## amorphous HfO2 surface with an F coverage of 6.7 nm⁻², ligand transfer F* + SiCl(CH3)3 → Cl* + SiF(CH3)3, which hands Cl to a top Hf atom (originally bonded to 5 F and 1 O), periodic surface cell, 1.19 nm² in area
r2SCAN+rVV10 results
remark: one patch of a glass that a learned potential made; the surface is metastable, as it has a lower form
Bader charge of the reacting Hf atom at the transition state: 2.80 e
Bader charge of the reacting F atom at the transition state: -0.82 e
Bader charge of the reacting Si atom at the transition state: 2.93 e
Bader charge of the reacting Cl atom at the transition state: -0.70 e